{"formula": "baddeleyite (ZrO₂)", "case": "Ga substituting for Zr next to an interstitial F atom, charge -1, spin 1/2, about C1 symmetry, nucleus: Zr with 8 O at 2.05 to 2.36 Å, 2.22 Å from the atom with the most spin", "xc": "PBEsol on HSE06 geometries", "remark": "this charge is never the stable one", "quadrupole interaction constant eQV_zz/h for zirconium-91 [MHz]": 23.2, "spin-up minus spin-down electron count in the atom's Voronoi cell [electrons]": -0.012}
{"formula": "HfZrO₄", "sg": "No. 7", "case": "Sr substituting for Hf next to Ta substituting for Hf, polar orthorhombic phase, Hf and Zr in alternate (001) planes, charge -2, spin 1/2, about C1 symmetry, nucleus: Zr with 7 O at 2.07 to 2.23 Å, 3.44 Å from the atom with the most spin", "xc": "PBEsol on HSE06 geometries", "remark": "not checked against measurements", "quadrupole interaction constant eQV_zz/h for zirconium-91 [MHz]": -23.9}